In5GaSb6 (P1), neutral Sb vacancy (site 3 of 3), 36-atom cell, from the pure elements
functional: r²SCAN+SOC
remark: doubtful: it includes the strain energy of another functional's geometry
E_f: 2.67 eV

tetragonal intermetallic V₈Pt (#139)
functional: MEAM (force field)
remark: without LO-TO splitting
highest Γ-point phonon frequency: 272 cm^-1

hcp Fe (P63/mmc), Zn substituting for Fe, 1 in 36
functional: PBEsol
remark: doubtful: the cells may be in different spin or electronic states, so their differences needn't come from the stated change
substitutional energy: 0.71 eV

tetragonal strontium telluride (SrTe₂) (#140), (100) surface plane, film thickness 3.5 Å
functional: N12-SX
ionization potential (IP): 4.85 eV

famatinite Cu3SbS4 (I-42m), Ti substituting for Sb, 1 in 4
functional: PBEsol
substitutional energy: -3.07 eV

tetragonal intermetallic MnIrPt₂ (#123), Mn_Pt⁰ defect, 32-atom simulation cell, with respect to the elemental phases
functional: OFR2
remark: doubtful: it includes the strain energy of another functional's geometry
E_f: -0.24 eV

monoclinic In₃Al₄As₅Sb₂ (#8), Cd_In defect (site 2 of 3), sublattice concentration 1/9
functional: HSE06
remark: doubtful: it includes the strain energy of another functional's geometry
substitutional energy: 1.07 eV

orthorhombic strontium yttrium telluride (SrY₂Te₄) (#63), Bi_Te defect (next to 4 Y), sublattice concentration 1/16
functional: PBEsol
remark: doubtful
total spin magnetic moment of the cell: 0.327 μ_B
maximum site-projected spin moment: 0.070 μ_B

orthorhombic FeAs₂O (#26), V_O⁰ defect, cell size N_atoms = 32
functional: GAM
remark: doubtful
calculated largest energy gap near the Fermi level: 0.220 eV

orthorhombic ordered InP₀.₅As₀.₅ (#31), (100) surface plane, film thickness 10.6 Å
functional: HISS
ionization potential (IP): 5.67 eV

Pd8SbSe2 (C2/m)
functional: LDA
remark: doubtful: it includes the strain energy of another functional's geometry
E_f: -0.21 eV atom⁻¹

Hf₄Sb₂AsP, (112̄0)-oriented film, ~8 Å thick, outermost P replaced by Bi
functional: PBEsol
avg. NN distance rNN: 2.623 Å
separation of the outermost nuclei along the surface normal: 7.062 Å
separation between a replacement atom and the closest atom in the rest of the thin film: 2.880 Å

cubic intermetallic ZrNbW₄ (#216), Hf_Zr defect, sublattice concentration 1/4
functional: PBEsol
substitutional energy: -0.10 eV

trigonal NbMoSi₂C₄ (#156), Ta_Mo defect, sublattice concentration 1/4
functional: PBEsol
substitutional energy: -1.04 eV

tetragonal hafnium niobium nitride (HfNb₂N) (#129)
functional: r²SCAN+SOC
calculated energy gap: 0.00 eV

orthorhombic intermetallic W₃Ag (#71), (010) surface plane, film thickness 6.6 Å
functional: r²SCAN
work function φ: 5.03 eV

monoclinic CaMoSiO₅ (#15), V_O⁰ defect (site 2 of 3), 32-atom simulation cell, with respect to the elemental phases
functional: PBEsol
E_f: 5.34 eV

stannite Cu₂CdSnS₄ (#121), Te_Cu defect, sublattice concentration 1/8
functional: N12-SX
calculated largest energy gap near the Fermi level: 0.749 eV
calculated energy gap between occupied and unoccupied states: 0.000 eV
experiment: undoped Cu2CdSnS4 (tetragonal, I-42m): band gap = 1.4 eV

monoclinic In₃AlGaSbAs₄ (#8)
functional: MACE-MPA-0+D3(BJ) (machine-learned potential)
polycrystalline longitudinal elastic wave velocity vl: 4.108 km/s
transverse acoustic velocity vT in polycrystalline form: 2.083 km/s
Debye characteristic temperature from elastic data: 231.2 K

AgCu3In (P-1), neutral In-on-Cu antisite (site 4 of 4), 30-atom cell
functional: r²SCAN+SOC
average DOS within approximately ±0.4 eV of the Fermi level: 0.288 states/eV per atom

cubic intermetallic MgPd₂Cu (#225)
functional: MACE-MPA-0 (machine-learned potential)
E_f: -0.48 eV atom⁻¹

orthorhombic intermetallic Nb₁₁W (#71)
functional: PBEsol
atomic volume: 17.3 Å^3/atom

RbMgMnCl6 (C2), (100) surface, 9.8 Å film
functional: r²SCAN+rVV10
maximum site-projected spin moment: 3.749 μ_B

Zr2Rh3Si (R-3m), As substituting for Si, 1 in 4
functional: PBEsol
average DOS within approximately ±0.4 eV of the Fermi level: 0.722 states/eV per atom

Ni2SeS3 (P-3m1), sheet, 1 layer
functional: r²SCAN
calculated energy gap: 0.42 eV

trigonal SrSiVBiO₈ (#143)
functional: PBEsol
maximum phonon frequency at Γ (simulation cell): 953.8 cm^-1

monoclinic Zr₆C₅O (#12)
functional: r²SCAN
compression modulus: 227 GPa

Ag7In3 (C2/m), (100) surface, 14.6 Å film
functional: BEEF-vdW
remark: doubtful
average DOS within approximately ±0.2 eV of the Fermi level: 0.353 states/eV per atom

tetragonal vanadium niobium oxide (VNbO₄) (#113)
functional: PET-OMat-S (machine-learned potential)
elastic constant C44: 59.36 GPa
Poisson's ratio from the Hill-averaged bulk and shear moduli: 0.322
polycrystalline longitudinal elastic wave velocity vl: 7.759 km/s
transverse acoustic velocity vT in polycrystalline form: 3.972 km/s
Debye characteristic temperature from elastic data: 584.7 K

ordered Ba₀.₅Sr₀.₅, (001)-oriented film, ~10 Å thick, outermost Sr replaced by Eu
functional: PBEsol+SOC
average DOS within approximately ±0.2 eV of the Fermi level: 1.910 states/eV per atom
maximum site-projected spin moment: 6.710 μ_B
maximum absolute site-resolved orbital moment m_orb: 0.067 μ_B

tetragonal intermetallic TiNi₄ (#87)
functional: MS1
remark: doubtful: it includes the strain energy of another functional's geometry
E_f: -0.27 eV atom⁻¹

tetragonal intermetallic Ir₄Cu (#87), (101) surface plane, film thickness 9.6 Å
functional: HSEsol
calculated energy gap: 0.00 eV